{"compound": "WF₂Cl₂ + F⁺ + 2e⁻ channel in the electron ionization of gas-phase WF₃Cl₂", "method": "CCSD(T)//ωB97X-D3(BJ)", "remark": "not checked against measurements", "E_th (thermochemical, 0 K) [eV]": 22.12}
{"compound": "F occupying the oxygen site in amorphous 2:1:2 In-Ga-Zn oxide", "system": "original O-site coordination: 1 Ga + 3 Zn at 1.90, 2.05, 2.05 and 2.05 Å, respectively", "method": "HSE06 (relaxed in HSE06)", "remark": "a learned potential made the glass; not checked against measurements; one site in one model; includes a lasting rearrangement of the glass", "(−1/+1) charge transition level below the CBM [eV]": -1.09}
{"compound": "A15 Mo₃Al", "space_group": "Pm-3n", "method": "r2SCAN + Boltzmann transport with electron-phonon scattering", "remark": "this method missed its lab check on Hall coefficients for a constant mean free path; may not be converged", "weak-field ordinary Hall coefficient at 295 K [×10⁻¹⁰ m³/C]": 0.102, "Hall mobility limited by electron-phonon scattering at T = 295 K [cm2/V·s]": 0.48}
{"compound": "Si", "system": "Hᵢ–Oᵢ, 0 charge state, S = 1/2, symmetry close to Cs", "method": "PBEsol on HSE06 geometries", "remark": "this charge is never the stable one; probably depends on the cell's size", "net unpaired spin on all hydrogen atoms combined [electrons]": 0.05, "net unpaired spin on all oxygen atoms combined [electrons]": 0.01, "net unpaired spin on all silicon atoms combined [electrons]": 0.94}
{"compound": "bare TiN(100)", "system": "O atom (bonded to H and C, and to Ti of the surface; donating an H bond to N) of intact adsorbed BuOH, coverage 0.86 per nm²", "method": "r2SCAN ΔSCF on r2SCAN+rVV10 geometries", "remark": "not checked against measurements", "initial-state part of the O 1s shift (relative to O bonded to H and C in gaseous BuOH, after adding the adsorbate-free surface's work function) [eV]": 1.22}
{"compound": "gas-phase reaction MoO2Br2 + Si(OSiH3)3 → MoOBr2 + Si(O)(OSiH3)3", "system": "second reactant: a molecular model of an E′ centre, which is a threefold Si with an unpaired electron; surface modeled: silica", "method": "collision-limit rate theory on ωB97M-V//ωB97X-D3(BJ)", "remark": "not checked against measurements; no saddle was found, and the real rate may be far lower; the pair has a much lower bound form, so the molecule may stay on the site instead; the pair may be trapped as a complex", "log10 of an upper bound on the high-pressure-limit rate coefficient in cm³ molecule⁻¹ s⁻¹ at 100 °C": -15.8, "log10 of an upper bound on the high-pressure-limit rate coefficient in cm³ molecule⁻¹ s⁻¹ at 200 °C": -14.2, "log10 of an upper bound on the high-pressure-limit rate coefficient in cm³ molecule⁻¹ s⁻¹ at 300 °C": -13.1, "log10 of an upper bound on the high-pressure-limit rate coefficient in cm³ molecule⁻¹ s⁻¹ at 400 °C": -12.4}
{"compound": "amorphous Si2N2O", "system": "reaction Si-O + HBr → Si-Br + H-O of one molecule with one Si-O bond, at one 1.62 Å bond picked for a low transition state, with the attacked Si bonded to 2 O and 2 N, and the leaving O to 2 Si at an angle of 120° to the bond", "method": "r2SCAN+rVV10", "remark": "a learned potential made the glass", "theoretical zone-centre energy gap of the cell prior to the molecule's arrival [eV]": 3.21, "theoretical HOMO–LUMO gap of the reactant-complex cell at Γ [eV]": 3.20}
{"compound": "first transition state in the aqueous cleavage of the Si-H bond of Si(GeH3)3-H (a cluster model of SiGe) by water", "system": "3 further explicit waters, in pure water, associative path; at this point: Si-O forms and 2 H transfers", "method": "ωB97M-V/SMD//B3LYP-D4", "bond order (Wiberg) of the Si–H linkage to the departing fragment": 0.89, "intrinsic atomic orbital (IAO) charge on the Si center [e]": 0.50, "IAO charge q(H) of the leaving atom [e]": -0.15, "Wiberg bond order of the Si–O bond being formed": 0.40}
{"compound": "clean CoO(100)", "system": "reaction Co* + Al(CH3)3(g) → [1 Al in Co's place, with 1 CH3 adsorbed]* + Co(CH3)2(g) at a top Co atom (originally bonded to 5 O), periodic surface cell, 1.42 nm² in area", "method": "rev-vdW-DF2//r2SCAN+rVV10", "remark": "not checked against measurements; its electronic state is in doubt", "energy change of the conversion reaction [eV]": -0.24}
{"compound": "gaseous SiCl2(PH3)⁻", "system": "doublet, in loosely held pieces, anion of: dichloro(phosphine)silicon", "method": "ωB97X-D3(BJ)", "shortest Si–Cl interatomic distance [Å]": 2.207, "Si-P internuclear distance [Å]": 3.532}
{"compound": "AlN with 16.7% cation-site B doping in the layered-hexagonal (h-BN-type) phase, layers held planar", "system": "0% biaxial strain relative to the wurtzite phase's (0001) plane, one Al₄₀B₈N₄₈ SQS cell", "method": "r2SCAN+rVV10", "remark": "not checked against measurements", "unit-cell parameter a [Å]": 3.018, "unit-cell edge c [Å]": 4.789}
{"compound": "(Mg, Ti)-codoped w-AlN with Mg on 8.33% and Ti on 8.33% of cation sites", "system": "(0001) film, +1% biaxial strain, one Al₄₀Mg₄Ti₄N₄₈ SQS", "method": "r2SCAN+rVV10", "effective coordination number of N": 3.9, "mean bond length of nitrogen atoms [Å]": 1.910}
{"compound": "initially bare Si0.5Ge0.5(100), with buckled dimers (p(2×2)), after adsorbing 9.8 F per nm²", "system": "1.23 nm² cell", "method": "r2SCAN+rVV10", "remark": "a rebuilt layer, which a real surface needn't reach; from a provisional projection; one random arrangement of the alloy", "mean ICOHP per F-Si bond, added F with 1 Si neighbors [eV]": -8.56, "avg. F-Si bond order from ICOBI, added F on 1 Si": 0.68}
{"compound": "tetragonal (P42/nmc) Hf₀.₅Zr₀.₅O₂ with uncompensated O vacancies on 1.56% of the O sites", "system": "epitaxially strained to the (001) plane of the polar phase at 0% biaxial strain, in its own lowest-energy orientation, single Hf₁₆Zr₁₆O₆₃ SQS", "method": "r2SCAN+rVV10", "remark": "this method missed its lab check", "tr(ε^S)/3 (static, relative)": 67.8, "static κ normal to the film at fixed strain, in-plane fourfold axis": 93.6, "lowest principal low-frequency permittivity at constant strain, electronic plus ionic": 17.5, "ε_2^S (static, ε_1^S ≤ ε_2^S ≤ ε_3^S, principal values)": 84.7, "largest principal low-frequency dielectric constant, clamped (fixed strain)": 101.3}
{"compound": "(Zn, V)-codoped w-AlN with Zn on 4.17% and V on 2.08% of cation sites", "system": "zero pressure, one Al₄₅Zn₂VN₄₈ SQS, single-domain state", "method": "DFT-PBEsol", "remark": "not checked against measurements", "piezoelectric tensor element e33 [C m⁻²]": 1.59, "piezoelectric tensor element e31 [C m⁻²]": -0.62, "piezoelectric tensor element e15 [C m⁻²]": -0.32, "piezoelectric modulus e31,f of a laterally clamped film [C m⁻²]": -1.13}
{"compound": "reaction Ti(N(CH3)2)2Cl2* + Al* → Ti(N(CH3)2)2Cl* + AlCl* on Al-terminated γ-TiAl(110)", "method": "harmonic transition-state theory on RPBE//rev-vdW-DF2", "log10 of the site-normalized forward rate constant in s⁻¹ at unit coverages, 200 °C": 8.2, "log10 of the site-normalized forward rate constant in s⁻¹ at unit coverages, 300 °C": 9.0, "log10 of the site-normalized forward rate constant in s⁻¹ at unit coverages, 400 °C": 9.6, "log10 of the site-normalized backward rate constant in s⁻¹ at unit coverages, 300 °C": -1.4}
{"compound": "Ba-substituted perovskite SrTiO₃ (4 Ba on Sr sites per 8 formula units)", "system": "one quasi-random cell, (001) film at -3% biaxial strain, space group P42mc, pseudocubic axes a ≤ b", "method": "DFT (LDA)", "remark": "the same calculation in r2SCAN+rVV10 missed its lab check; for one orientation of the dopants; the cell is polar, so this may be a frozen ferroelectric's response; r2SCAN+rVV10 missed a lab check of how strain shifts anatase's soft mode; omits the quantum motion that keeps real SrTiO3 non-polar", "a-axis soft-mode frequency [cm-1]": 214, "soft-mode frequency along the b axis [cm-1]": 214, "soft-mode frequency ω_s in the c direction [cm-1]": 69, "relative contribution of the soft mode to the lattice dielectric constant along a": 0.54, "soft-mode share of the b-axis lattice permittivity": 0.54, "soft-mode dielectric strength normalised to the sum over all polar phonons (E ∥ c)": 0.12}
{"compound": "4H-SiC", "space_group": "P63mc", "system": "interstitial H, 4H polytype, charge +1, no free-carrier scattering, 1e20 defects/cm³, 300 K, relaxation-time approximation", "method": "r2SCAN + T-matrix and Boltzmann transport", "remark": "this method missed its lab check on dopants that give free carriers; the defect's scattering is probably a little low; rough, as an atom is too loosely held to be harmonic", "phonon frequency f_50 at 50% of the accumulated κ_ph [THz]": 3.4, "phonon mean free path at 50% cumulative thermal conductivity [nm]": 650}
{"compound": "CH₃CH/CoSi₂(110) with mixed Co/Si termination", "method": "r2SCAN+rVV10//rev-vdW-DF2", "remark": "the same calculation in rev-vdW-DF2 missed its lab check", "energy of formation from CH₄(g) and H₂(g) [eV]": 1.03}
{"compound": "amorphous In-Zn oxide (In:Zn = 1:2)", "system": "O atom (bonded to 1 In and 3 Zn; 2.74 Å from the defect) at an O vacancy (charge +2; the missing O was bonded to 2 In and 2 Zn; nearest metals In at 2.2 Å, Zn at 2.3 Å, Zn at 2.4 Å, In at 2.6 Å and Zn at 3.4 Å)", "method": "LAK on r2SCAN geometries", "remark": "such values missed their lab check; a learned potential made the glass; includes a lasting rearrangement of the glass", "oxygen-17 quadrupolar coupling C_Q [MHz]": -2.68}
{"compound": "decomposition of surface-bound Mo(PF₃)₃ to surface-bound Mo(PF₃)₂ and PF₃ on silicon-terminated Mo₃Si(110)", "method": "r2SCAN+rVV10//rev-vdW-DF2", "remark": "the same calculation in rev-vdW-DF2 missed its lab check", "activation barrier relative to the adsorbed reactant [eV]": 1.48}
{"compound": "a-In–Ga–Zn–O with cation ratio In:Ga:Zn = 2:2:1", "system": "O atom (bonded to 1 In, 1 Ga and 1 Zn at 1.85 to 2.05 Å), quenched, defect-free, sample ID 6", "method": "HSE06 on r2SCAN geometries", "remark": "such values missed their lab check; a learned potential made the glass", "oxygen-17 quadrupolar coupling C_Q [MHz]": 5.38}
{"compound": "InGaZnO₄ (amorphous, low density, 5.53 g/cm³)", "system": "O atom (bonded to 1 In, 1 Ga and 2 Zn; 2.67 Å from the defect) at interstitial H (charge +1; as a hydroxyl; nearest metals Zn at 2.4 Å, In at 2.6 Å, In at 2.7 Å, Ga at 2.9 Å and In at 3.4 Å)", "method": "DFT-r2SCAN", "remark": "not checked against measurements; a learned potential made the glass; includes a lasting rearrangement of the glass; without the cell's charged background, about 0.2 eV higher per unit of positive charge; with the core hole its sign may differ", "initial-state O 1s core-level shift (CLS) from the mean O binding energy in the defect-free film [eV]": 0.22, "initial-state O 1s core-level binding energy shift relative to the same atom in the defect-free structure [eV]": -0.35}
{"compound": "Co1 Si1", "space_group": "P2₁3", "system": "silicon atoms randomly occupying cobalt lattice sites, concentration 24% on the cobalt sublattice, 12.0 per 100 sites overall", "method": "r2SCAN on PBEsol geometries", "remark": "the lattice partly rebuilt itself on relaxing; a cell changed shape, which a film might not allow; not fully relaxed", "N(E_F) [states/(eV atom)]": 0.38}